First-principles data

Crystal; Space group; Theory; Result; experiment
Cu2 In2 S5 Zn1; No. 8; DFT-r2SCAN; "electron mass 8° off the c-axis 0.12 m0; effective electron mass in the b direction 0.13 m0; me* at 8° from the (100) plane normal 0.14 m0"; -
BaCuO₂ (barium cuprate); No. 166; DFT-r2SCAN; "shear modulus 11.2 GPa; Young's modulus of elasticity 31.4 GPa; lateral contraction ratio ν 0.40; calculated density 4.40 g/cm³; bulk modulus B 50.1 GPa; Ranganathan–Ostoja-Starzewski anisotropy index 2.7"; BaCuO2 (Im-3m): bulk modulus 114 GPa